Computed values

crystal & system & theory & remark & energy barrier relative to the adsorbed reactants [eV] & energy of the transition state with respect to the infinitely separated reactants [eV] & reverse barrier from the adsorbed products [eV] & overall E$_a$ (max. rise from any state to a later state, incl. desorption) [eV] \\
\hline
(101) face of α-cristobalite (SiO$_2$) bearing 4.9 single silanols (≡Si–OH) per square nanometre & reaction O-GeF3* + H2O → O-GeF2(OH)* + HF (co-reactant's ligand exchange; following O-H* + GeF4 → O-GeF3* + HF; the grafted Ge is bonded to one O of the surface), 1.63 nm² cell & HSE06-D3(BJ)//r²SCAN+rVV10 with a ωB97M-V cluster correction & r2SCAN+rVV10 missed its lab check on barriers; a higher saddle may lie on the way & 0.50 & -0.22 & 0.44 & 0.68 \\